Computed values

Q: What does the learned potential PET-MAD, at its own relaxed structure and not DFT's give for SnCa2S4 (No. 227)?
A: The equilibrium volume predicted by a machine-learned interatomic potential is 25.32 Å3/atom, the ΔE_f (MLIP-only relaxation) is -1.537 eV per atom and the energy above hull after MLIP-only relaxation is 79 meV/atom.

Task: estimate the r²SCAN result for Cu2Sc (No. 139).
Answer: density 6.42 g/cc, signed distance to the hull of all other phases (positive above) -5 meV/atom, crystal binding energy relative to isolated atoms 4.18 eV per atom and density of states at the Fermi level 0.36 per eV per atom

Q: What does PBE give for a (010)-oriented PtTa surface (No. 63)?
A: The specific surface energy is 1.88 J/m².

Q: What does r²SCAN give for the (110) surface of Heusler Rh2ZrSn (Fm-3m)?
A: The specific surface energy is 1.29 J/m².